Computed values

r2SCAN predicts that Mn4Al13Si4 (space group F-43m) has a highest mode slope of 6.8 cm-1/GPa, a highest mode Gruneisen parameter of 1.47, a least Gruneisen parameter of modes from 50 cm-1 of 1.1 and a bulk modulus of 104 GPa.
r²SCAN and r²SCAN+rVV10 predicts that Mg2Cd3TeS4 (space group I-4m2) (remark: signs depend on the cell's orientation) has a Pockels coefficient (r13) of 1.92 pm/V and a Pockels coefficient (r51) of 1.71 pm/V.
r2SCAN gives Ag2CdO4 (space group I41/amd) (temp. 600 K) a lattice thermal conductivity (a) of 8.5 W/(m K), a lattice thermal conductivity (b) of 8.5 W/(m K) and a lattice thermal conductivity (c) of 1.2 W/(m K).
HSE06 with spin–orbit coupling predicts that ordered Sn0.25Ge0.75S (space group Pm) has a undoped conductivity over relaxation time (900 K) of 0.0013 ×10¹⁸ per Ω m s.
HSE06 with spin–orbit coupling predicts that conduction electrons in α-zinc chloride has a Seebeck coefficient at 600 K (doping 1e+18 per cm³) of -474 μV/K, a Seebeck coefficient at 600 K (doping 1e+19 per cm³) of -279 μV/K and a Seebeck coefficient at 600 K (doping 1e+20 per cm³) of -111 μV/K.
r2SCAN predicts that α-LaS2 (space group P21/c) (at 600 K) has a frequency below which heat is carried in 100 nm grains (50%) of 64 cm-1 and a frequency below which heat is carried in 100 nm grains (90%) of 144 cm-1.
r2SCAN predicts that Ca2In (space group Pnma) has a resistivity rise at 300 K of 0.34 % per K, a resistivity at 77 K of 23 μΩ cm, a resistivity of 8nm wire along best of three axes at 300 K of 130 μΩ cm, a current weighted mean free path at 300 K of 4.4 nm, a Drude lifetime at 300 K of 13 fs and an electronic thermal conductivity by Wiedemann Franz at 300 K of 6.6 W/(m K).
r2SCAN predicts that Y2O2(CN2) (yttrium oxycyanamide) (space group P-3m1) has an electronic permittivity of 3.80, an ionic permittivity of 7.16, a refractive index of 1.95, a birefringence of 0.281, a reflectance below the gap of 0.103 and an electronic polarisability of 11.2 Å³ per formula unit.
r2SCAN predicts that Gd2SCl4 (space group C2/c) has a rms displacement along one axis at 298 K (Gd) of 0.098 Å, a rms displacement along one axis at 298 K (S) of 0.095 Å and a rms displacement along one axis at 298 K (Cl) of 0.124 Å.
r²SCAN+rVV10 gives Pt2S3 (platinum sesquisulfide) (space group R-3m) a rms displacement along one axis at 298 K (Pt) of 0.064 Å and a rms displacement along one axis at 298 K (S) of 0.074 Å.
HSE06 gives the N 1s level in ordered Ga0.25Al0.75N (space group Pmn21) a binding energy from the valence band top of 393.96 eV.
r²SCAN+rVV10 predicts that beta-hafnium nitride iodide (temp. 300 K) has a median free path (heat carriers) of 51 nm, a median speed (heat carriers) of 2.3 km/s and a median lifetime (heat carriers) of 21 ps.
HSE06 with spin–orbit coupling predicts that hole-type charge carriers in AgBi2CuO2Se2 (space group P-4m2) has a Seebeck coefficient at 300 K (doping 1e+18 per cm³) of 582 μV/K, a Seebeck coefficient at 300 K (doping 1e+19 per cm³) of 386 μV/K, a Seebeck coefficient at 300 K (doping 1e+20 per cm³) of 203 μV/K and a Seebeck coefficient at 300 K (doping 1e+21 per cm³) of 92 μV/K.
r2SCAN predicts that Gd2CF2 (space group P-3m1) has a mean on site force constant (Gd) of 172 N/m, a mean on site force constant (C) of 128 N/m and a mean on site force constant (F) of 87 N/m.
r2SCAN gives Sr3Ta6Si4O26 (space group P-62m) an energy above hull of 5 meV/atom, a cohesive energy of 6.94 eV/atom, a density of 5.91 g/cm³ and a formation energy with spin-orbit coupling of -3.205 eV/atom.
r2SCAN predicts that CaIrF6 (space group R-3) has a highest phonon frequency of 645 cm-1, a highest longitudinal phonon frequency at gamma of 645 cm-1, a mean phonon frequency of 266 cm-1, a Debye temperature of the mean phonon frequency of 509 K, a widest phonon gap of 71 cm-1 and a zero point energy of 49.4 meV/atom.